1. tetragonal Ni₄NdCsGe₄ (P4/mmm, #123): DFT (r2SCAN) (remark: 4f moments left out) magnetic moment 0.00 Bohr magnetons per atom
2. orthorhombic W₃V₂O₁₂ (Pbcn, #60): r²SCAN+U magnetic moment 0.00 Bohr magnetons per atom
3. tetragonal V₂ThSrO₈ (I4̄, #82): r²SCAN+U magnetic moment 0.00 Bohr magnetons per atom
4. PtAu4 (I4/mmm): DFT (r2SCAN) magnetic moment 0.00 Bohr magnetons per atom
5. monoclinic CoPbSiO₄ (Cc, #9): r²SCAN+U magnetic moment 0.00 Bohr magnetons per atom
6. stannite SnCdCu₂S₄ (I4̄2m, #121): r²SCAN+rVV10 magnetic moment 0.00 Bohr magnetons per atom
7. tetragonal Al₂HgSiAs₄ (I4̄2m, #121): hybrid DFT (HSE06) magnetic moment 0.00 Bohr magnetons per atom
8. trigonal HgGeTe (P3m1, #156): r²SCAN+rVV10 magnetic moment 0.00 Bohr magnetons per atom
9. tetragonal YOF (P4/nmm): r²SCAN+U magnetic moment 0.00 Bohr magnetons per atom
10. rhombohedral Sc₂O₃ (R3̄c, #167): DFT (r2SCAN) magnetic moment 0.00 Bohr magnetons per atom
11. rhombohedral Sn₃Sr (R3̄m, #166): DFT (r2SCAN) magnetic moment 0.00 Bohr magnetons per atom
12. monoclinic Re₂CrCaNa₂B₉P₁₅ (Cm, #8): hybrid DFT (HSE06) magnetic moment 0.00 Bohr magnetons per atom